Simulation summary

Formula  Space group  System  Functional  Remark  Result
Li$_2$MgCoF$_6$  R3, #146  neutral Li vacancy (V$_\text{Li}$) (3-fold site), 40-atom cell, chemical potentials of the pure elements  r2SCAN  doubtful  formation energy 4.18 eV
4H(a)-tantalum diselenide  -  Pt-for-Ta substitution (Pt$_\text{Ta}$) (site 3 of 3), 25% Pt substitution  r2SCAN+D3(BJ)  -  lattice constant a 3.482 Å; lattice constant c 24.63 Å; mean distance from the doped site to its 6 nearest neighbours 2.523 Å; change in volume per atom -2.213 %
V$_7$Ge  I4/mmm, #139  (100) facet, t$_{film}$ = 8.4 Å  HSE06  doubtful: it includes the strain energy of another functional's geometry  surface energy 2.60 J/m²
Cs5CuSb2  R-3m  (11-20) surface, 12.7 Å film  HSE03  -  electron affinity 1.49 eV
ordered Mg$_{0.5}$Hg$_{0.5}$S  Pna2$_1$, #33  (010) facet, t$_{film}$ = 12.2 Å  PBEsol  -  surface energy 0.38 J/m²
RhCoAl$_2$  Fm-3m, #225  (110) facet, t$_{film}$ = 12.3 Å  WC  doubtful: it includes the strain energy of another functional's geometry  surface energy 2.13 J/m²
Ta$_4$Pt  I4/m, #87  Ni-for-Pt substitution (Ni$_\text{Pt}$), 1 in every 5 substituted  LDA  -  density of states within about 0.4 eV of the Fermi level 0.822 states/eV per atom
In$_6$AlP$_6$As  R3m, #160  Zn-for-In substitution (Zn$_\text{In}$) (site 1 of 6), 1 in every 18 substituted  PBEsol  doubtful: it relaxed to a cell whose proportions differ from the given one's by over 8%  calculated widest gap near the Fermi level 0.548 eV; calculated gap between filled and empty levels 0.000 eV
CaCuAl  I4/mmm, #139  neutral Ca vacancy (V$_\text{Ca}$), 30-atom cell, chemical potentials of the pure elements  r2SCAN+rVV10  -  formation energy 2.83 eV
Hf$_4$N$_5$  I4/m, #87  -  r2SCAN  -  calculated band gap 0.00 eV
In$_3$Al$_3$PAs$_5$  P1, #1  -  HSE06  -  calculated widest gap near the Fermi level 1.539 eV; calculated gap between filled and empty levels 1.539 eV
AlB$_2$P$_3$  Pmm2, #25  neutral P vacancy (V$_\text{P}$) (next to 4 B), 48-atom cell, chemical potentials of the pure elements  r2SCAN  -  formation energy 5.06 eV
TiCoAl$_4$  Amm2, #38  (010) facet, t$_{film}$ = 3.9 Å  PBEsol  -  work function 4.34 eV
VTiCN  R3m  neutral C vacancy (next to 6 V), 32-atom cell, from the pure elements  HSE06  doubtful: it includes the strain energy of another functional's geometry  formation energy -0.58 eV
TlSe-type In$_{0.5}$Ga$_{0.5}$Se  -  (100) facet, t$_{film}$ = 12.2 Å  HISS  -  calculated band gap 0.00 eV
LaY2In6  P6/mmm  (10-10) surface, 14.7 Å film  PBEsol  doubtful  density of states within about 0.2 eV of the Fermi level 0.627 states/eV per atom
Hf$_3$S$_5$Te  P31m, #157  free-standing 2D crystal, 1-layer  LDA  -  electron effective mass 0.39 electron masses
ordered Ga$_{0.75}$Al$_{0.25}$As$_{0.875}$Sb$_{0.125}$  Pmm2, #25  neutral Al vacancy (V$_\text{Al}$), 32-atom cell, chemical potentials of the pure elements  mBEEF  doubtful: it includes the strain energy of another functional's geometry  formation energy 4.35 eV
TaW$_3$S$_2$Se$_6$  Pmm2, #25  Cl-for-Se substitution (Cl$_\text{Se}$) (site 1 of 3), 1 in every 12 substituted  PET-OMat-S (machine-learned potential)  doubtful: it includes the strain energy of another functional's geometry  substitution energy 0.51 eV
Al$_2$BP$_2$As  I-4m2, #119  Ge-for-B substitution (Ge$_\text{B}$), 1 in every 5 substituted  HSEsol  doubtful  net spin moment of the cell 0.023 μB; largest spin moment on one atom 0.001 μB
Cu$_2$CdGeSe$_2$Te$_2$  Fmm2, #42  As-for-Te substitution (As$_\text{Te}$), 1 in every 8 substituted  MACE-MPA-0 (machine-learned potential)  -  substitution energy 0.54 eV
Ti6C5O  C2/m  neutral C vacancy (site 3 of 3), 36-atom cell, from the pure elements  PET-MAD-S 1.6 (machine-learned potential)  -  formation energy 1.44 eV
trinickel phosphide  Cmcm, #63  -  HISS  -  density of states within about 0.2 eV of the Fermi level 0.267 states/eV per atom
Y$_6$MnSn$_2$  P-62m, #189  (10-10) facet, t$_{film}$ = 20.9 Å  optB88-vdW  -  density of states within about 0.2 eV of the Fermi level 0.957 states/eV per atom; largest spin moment on one atom 2.806 μB
Ba3SiO5  I4/mcm  Lu substituting for Ba (8-fold site), 1 in 12  LDA  doubtful: it includes the strain energy of another functional's geometry  substitution energy 1.48 eV
Ti2Pd2InSb  Fdd2  neutral Pd-on-In antisite, 24-atom cell  PBEsol  doubtful  net spin moment of the cell 0.318 μB; largest spin moment on one atom 0.066 μB
Mg$_4$Zn$_3$O$_7$  R3m, #160  Ag-for-Mg substitution (Ag$_\text{Mg}$) (site 3 of 4), 8.33% Ag substitution  r2SCAN  -  lattice constant a 3.010 Å; lattice constant c 51.57 Å; mean distance from the doped site to its 6 nearest neighbours 2.260 Å; change in volume per atom 1.928 %
PtSn4-type IrSn$_4$  -  (010) facet, t$_{film}$ = 17.2 Å  HSE06  doubtful: it includes the strain energy of another functional's geometry  surface energy 0.70 J/m²
La$_2$RuCo$_3$  P6$_3$/mmc, #194  (10-10) facet, t$_{film}$ = 8.9 Å  PBEsol  -  density of states within about 0.2 eV of the Fermi level 1.289 states/eV per atom; spin polarisation near the Fermi level -38.64 %; largest spin moment on one atom 1.270 μB
ZrRhCuSi$_2$  F222, #22  -  r2SCAN  -  lattice constant a 5.339 Å; lattice constant b 5.341 Å; lattice constant c 10.33 Å; density 7.074 g/cm³; mean distance to the nearest neighbour 2.451 Å; mean distance from Rh to its 8 nearest neighbours 2.520 Å
V4AlGa5  P1  -  r2SCAN  -  density of states within about 0.4 eV of the Fermi level 0.430 states/eV per atom; energy of mixing from V2Al3 and V2Ga3 in the C2/m structure -4.144 meV/atom
Mg$_6$YAg$_4$  P-6m2, #187  neutral Mg vacancy (V$_\text{Mg}$) (4-fold site), 33-atom cell, chemical potentials of the pure elements  LDA  doubtful: it includes the strain energy of another functional's geometry  formation energy 1.47 eV